First-principles data

gaseous MgF2 was studied in PBE0-D3(BJ), where its d(Mg-F), centre to ligand equals 1.747 angstrom, its partial charge on the central Mg from IAO population analysis equals 1.79 e and its Bader charge of the central Mg atom equals 1.78 e.